When Ni_Mn in AlAu₂Mn (space group P4/mmm) (site fraction 1/8) is calculated with r²SCAN (remark: not the ground state), the substitution energy is 0.58 eV.